DFT results

compound	symmetry	theory	computed minimum vertical band gap [eV]
Pb3 Se2 Sn3 Te4	Cm	rev-vdW-DF2	0.237